Computed values

With r²SCAN, we obtain for BaIrPd2Ga4 (space group R-3m, rhombohedral) a wavelength at the reflectance minimum of 430 nm and a reflectivity at the dip wavelength of 29 %.

With r²SCAN, we obtain for Ag3Al (space group Imm2, orthorhombic) a wavelength at the reflectance minimum of 530 nm and a reflectivity at the dip wavelength of 60 %.

Calculations on ScFe2B2C (space group I4/mmm) with r²SCAN yield a wavelength at the reflectance minimum of 420 nm and a reflectivity at the dip wavelength of 46 %.

With r²SCAN, we obtain for ordered Ba0.2Ca0.8Zn (space group P4/mmm, tetragonal) a wavelength at the reflectance minimum of 610 nm and a reflectivity at the dip wavelength of 54 %.

Calculations on NbCoAuZn (space group P4mm, tetragonal) with r²SCAN yield a wavelength at the reflectance minimum of 450 nm and a reflectivity at the dip wavelength of 47 %.

Calculations on Mg6ZnIn (space group P4/mmm, tetragonal) with r²SCAN yield a wavelength at the reflectance minimum of 520 nm and a reflectivity at the dip wavelength of 82 %.

With r²SCAN, we obtain for ScTiCu4ZnGa (space group P4/mmm, tetragonal) a wavelength at the reflectance minimum of 440 nm and a reflectivity at the dip wavelength of 38 %.

Calculations on BaCu4Zn9 (space group I4/mcm) with r²SCAN yield a wavelength at the reflectance minimum of 410 nm and a reflectivity at the dip wavelength of 57 %.

With r²SCAN, we obtain for Ti2MnFe3 (space group P63/mmc, hexagonal) a wavelength at the reflectance minimum of 400 nm and a reflectivity at the dip wavelength of 52 %.

Calculations on La2Ag3In4Al (space group P-4m2) with r²SCAN yield a wavelength at the reflectance minimum of 420 nm and a reflectivity at the dip wavelength of 48 %.

With r²SCAN, we obtain for MoPdPt (space group Pmmn) a wavelength at the reflectance minimum of 580 nm and a reflectivity at the dip wavelength of 60 %.

With r2SCAN+rVV10, we obtain for TaSb (space group P4/nmm, tetragonal) a wavelength at the reflectance minimum of 400 nm and a reflectivity at the dip wavelength of 50 %.

Calculations on TiNbB2 (space group Amm2, orthorhombic) with r²SCAN yield a wavelength at the reflectance minimum of 470 nm and a reflectivity at the dip wavelength of 43 %.

With r²SCAN, we obtain for Sc6Pd5In (space group Immm, orthorhombic) a wavelength at the reflectance minimum of 420 nm and a reflectivity at the dip wavelength of 28 %.

Calculations on Ti4ZnC2Bi (space group P-6m2, hexagonal) with r²SCAN yield a wavelength at the reflectance minimum of 410 nm and a reflectivity at the dip wavelength of 41 %.

Calculations on Rh2MoGa (space group P4/mmm, tetragonal) with r²SCAN yield a wavelength at the reflectance minimum of 440 nm and a reflectivity at the dip wavelength of 55 %.